Ir7TcN16 in #1
functional: r2SCAN meta-GGA
total magnetic moment per atom: 0.00 μB/atom

CaF2 in Fm-3m
functional: HSE06 hybrid DFT
total magnetic moment per atom: 0.00 μB/atom

Ta2Nb3Mo2 in #166
functional: r2SCAN meta-GGA
total magnetic moment per atom: 0.00 μB/atom

beta-CuGaO2
functional: r2SCAN meta-GGA
total magnetic moment per atom: 0.00 μB/atom